First-principles data

Q: What does r²SCAN+rVV10 give for MoSe2 monolayer supported on Pd(100)?
A: The unrelaxed work of separation is 1.41 J/m², the spacing is 2.31 Å, the work function of the contact is 5.17 eV and the change of vacuum level on adding the sheet is -0.404 eV.

Task: estimate the r²SCAN+rVV10 with HSE06 band edges result for a film of W(110) on MgF2(100).
Answer: electron barrier 2.81 eV

Task: estimate the r²SCAN+rVV10 result for HfSe2 on GaS.
Answer: binding energy 13.1 meV/Å², spacing 3.49 Å and interface dipole 0.0627 eV

Task: estimate the r²SCAN+rVV10 with HSE06 band edges result for the CaCd2As2(10-11)/Ca4P2O(101) interface.
Answer: valence offset (film less substrate) 0.841 eV and conduction offset (film less substrate) -0.289 eV

Task: estimate the r²SCAN+rVV10 result for cubic ZrO2(110) covered by Nb5Se4(110).
Answer: shortest distance across 2.06 Å and interface dipole 1.06 eV

Task: estimate the r²SCAN+rVV10 result for CdCN2(11-20) covered by AlInP2(112) [zincblende (110)].
Answer: work of separation 1.29 J/m², shortest distance across 1.91 Å and interface dipole 1.05 eV

Q: What does r²SCAN+rVV10 with HSE06 band edges give for a PtTeS/HfNBr heterobilayer?
A: The electron barrier from the lower sheet into the upper is -1.23 eV.

Task: estimate the r²SCAN+rVV10 result for BaSe(100) covered by Sc4C3(100).
Answer: work of separation 0.862 J/m², shortest distance across 2.71 Å and interface dipole 0.586 eV